Calculated properties

an isolated pair of neutral Sr and Ba atoms, lowest electronic state found, relative to the separate atoms; scalar-relativistic Hartree-Fock (remark: not checked against measurements); interaction energy (0.8 Å apart): 637.3 eV; interaction energy (0.9 Å apart): 416.6 eV; interaction energy (1 Å apart): 285.4 eV; interaction energy (1.1 Å apart): 200.8 eV; interaction energy (1.2 Å apart): 143.2 eV; interaction energy (1.3 Å apart): 102.8 eV
an isolated pair of neutral H and Pt atoms, lowest electronic state found, relative to the separate atoms; scalar-relativistic MP2 (remark: not checked against measurements); interaction energy (0.07 Å apart): 8430.8 eV; interaction energy (0.1 Å apart): 4795.3 eV; interaction energy (0.125 Å apart): 3275.3 eV; interaction energy (0.15 Å apart): 2337.1 eV; interaction energy (0.2 Å apart): 1294.4 eV; interaction energy (0.25 Å apart): 788.1 eV
pair of neutral K and Zr atoms in vacuum, ΔE = E_pair − ΣE_atom, lowest electronic state identified; scalar-relativistic ωB97M-V (remark: not checked against measurements); interaction energy (2 Å apart): 3.119 eV; interaction energy (2.2 Å apart): 1.446 eV; interaction energy (2.4 Å apart): 0.609 eV; interaction energy (2.6 Å apart): 0.114 eV; interaction energy (2.8 Å apart): -0.207 eV
pair of neutral O and P atoms in vacuum, ΔE = E_pair − ΣE_atom, lowest electronic state identified; scalar-relativistic ωB97M-V (remark: not checked against measurements); interaction energy (0.1 Å apart): 9045.5 eV; interaction energy (0.125 Å apart): 6355.5 eV; interaction energy (0.15 Å apart): 4703.9 eV; interaction energy (0.2 Å apart): 2833.8 eV; interaction energy (0.25 Å apart): 1817.0 eV; interaction energy (0.3 Å apart): 1206.3 eV
pair of neutral S and Br atoms in vacuum, ΔE = E_pair − ΣE_atom, lowest electronic state identified; scalar-relativistic ωB97M-V (remark: not checked against measurements); interaction energy (0.5 Å apart): 1124.1 eV; interaction energy (0.6 Å apart): 624.1 eV; interaction energy (0.7 Å apart): 373.9 eV; interaction energy (0.8 Å apart): 240.0 eV; interaction energy (0.9 Å apart): 159.2 eV; interaction energy (1 Å apart): 106.0 eV
pair of neutral He and Mn atoms in vacuum, ΔE = E_pair − ΣE_atom, lowest electronic state identified; scalar-relativistic ωB97M-V (remark: not checked against measurements); interaction energy (0.25 Å apart): 750.3 eV; interaction energy (0.3 Å apart): 494.2 eV; interaction energy (0.35 Å apart): 335.6 eV; interaction energy (0.4 Å apart): 234.8 eV; interaction energy (0.45 Å apart): 169.1 eV; interaction energy (0.5 Å apart): 125.1 eV
an isolated pair of neutral Cu and Sb atoms, lowest electronic state found, relative to the separate atoms; scalar-relativistic r2SCAN (remark: not checked against measurements); interaction energy (1.3 Å apart): 38.81 eV; interaction energy (1.4 Å apart): 23.95 eV; interaction energy (1.5 Å apart): 14.43 eV; interaction energy (1.6 Å apart): 8.267 eV; interaction energy (1.8 Å apart): 1.641 eV; interaction energy (2 Å apart): -1.078 eV
pair of neutral Co and Pt atoms in vacuum, ΔE = E_pair − ΣE_atom, lowest electronic state identified; scalar-relativistic Hartree-Fock (remark: not checked against measurements; lacks spin-orbit coupling, which matters here); interaction energy (1 Å apart): 152.7 eV; interaction energy (1.1 Å apart): 96.05 eV; interaction energy (1.2 Å apart): 61.82 eV; interaction energy (1.3 Å apart): 40.34 eV; interaction energy (1.4 Å apart): 26.91 eV; interaction energy (1.5 Å apart): 17.49 eV
an isolated pair of neutral Cl and Ti atoms, lowest electronic state found, relative to the separate atoms; scalar-relativistic ωB97M-V (remark: not checked against measurements); interaction energy (1.8 Å apart): -2.117 eV; interaction energy (2 Å apart): -3.719 eV
pair of neutral Al and Cu atoms in vacuum, ΔE = E_pair − ΣE_atom, lowest electronic state identified; scalar-relativistic ωB97M-V (remark: not checked against measurements); interaction energy (0.5 Å apart): 742.6 eV; interaction energy (0.6 Å apart): 429.2 eV; interaction energy (0.7 Å apart): 258.4 eV; interaction energy (0.8 Å apart): 152.0 eV; interaction energy (0.9 Å apart): 89.92 eV; interaction energy (1 Å apart): 54.65 eV
pair of neutral Fe and Rh atoms in vacuum, ΔE = E_pair − ΣE_atom, lowest electronic state identified; scalar-relativistic ωB97M-V (remark: not checked against measurements); interaction energy (0.25 Å apart): 11823.0 eV; interaction energy (0.3 Å apart): 7578.1 eV; interaction energy (0.35 Å apart): 5086.5 eV; interaction energy (0.4 Å apart): 3535.4 eV; interaction energy (0.45 Å apart): 2525.1 eV; interaction energy (0.5 Å apart): 1854.1 eV
pair of neutral Hf and Ir atoms in vacuum, ΔE = E_pair − ΣE_atom, lowest electronic state identified; scalar-relativistic PBE0 (remark: not checked against measurements); interaction energy (1 Å apart): 270.8 eV